Simulation summary

When HI adsorbed on Mo(110) precovered with 2.3 (EtCp) per nm² (1.75 nm² cell) is calculated with rev-vdW-DF2 (remark: an adsorbed state may be short-lived; only a state on top of the layer, and a chemisorbed one may have been missed), the I-H bond length within the adsorbate is 1.64 Å.